formula, symmetry, functional, result
ZrCu3Zn2, P63/mmc, DFT (r2SCAN), interband ε2 (3 eV) 12; interband ε2 (5 eV) 7.7
HoCuP2, P4/nmm, DFT (r2SCAN), interband ε2 (3 eV) 11; interband ε2 (5 eV) 8.8
LuPa2O6, Immm, DFT (r2SCAN), interband ε2 (0.5 eV) 9.4; interband ε2 (0.75 eV) 5.5; interband ε2 (1 eV) 1.7; interband ε2 (1.25 eV) 0.96; interband ε2 (1.5 eV) 0.42; interband ε2 (2 eV) 0.19
CdI2-type TiTe2, -, r²SCAN+rVV10, interband ε2 (0.5 eV) 11; interband ε2 (0.75 eV) 25; interband ε2 (1 eV) 24; interband ε2 (1.25 eV) 25; interband ε2 (1.5 eV) 13; interband ε2 (2 eV) 7.1
Ca3Ag3SiP2, P-62m, DFT (r2SCAN), interband ε2 (3 eV) 18; interband ε2 (5 eV) 6.0
ordered Ba0.5Sr0.5MgSn, P-3m1, DFT (r2SCAN), interband ε2 (0.5 eV) 0.57; interband ε2 (0.75 eV) 3.1; interband ε2 (1 eV) 4.5; interband ε2 (1.25 eV) 13; interband ε2 (1.5 eV) 24; interband ε2 (2 eV) 23
ZrTaMn2, P4/mmm, DFT (r2SCAN), interband ε2 (0.5 eV) 34; interband ε2 (0.75 eV) 19; interband ε2 (1 eV) 12; interband ε2 (1.25 eV) 14; interband ε2 (1.5 eV) 19; interband ε2 (2 eV) 27
Ca2Ag4ZnGa3, P-4m2, DFT (r2SCAN), interband ε2 (0.5 eV) 73; interband ε2 (0.75 eV) 40; interband ε2 (1 eV) 25; interband ε2 (1.25 eV) 17; interband ε2 (1.5 eV) 19; interband ε2 (2 eV) 7.6
KHf4CN4, R-3m, DFT (r2SCAN), interband ε2 (0.5 eV) 0.00; interband ε2 (0.75 eV) 0.00; interband ε2 (1 eV) 0.01; interband ε2 (1.25 eV) 1.7; interband ε2 (1.5 eV) 10; interband ε2 (2 eV) 4.1
NaTeBr4, Cccm, r²SCAN+rVV10, interband ε2 (3 eV) 1.7; interband ε2 (5 eV) 2.5
NdRuSi2, P21/m, DFT (r2SCAN), interband ε2 (0.5 eV) 34; interband ε2 (0.75 eV) 29; interband ε2 (1 eV) 17; interband ε2 (1.25 eV) 17; interband ε2 (1.5 eV) 16; interband ε2 (2 eV) 13
Co3PtSe8, C2/m, r²SCAN+rVV10, interband ε2 (3 eV) 12; interband ε2 (5 eV) 6.0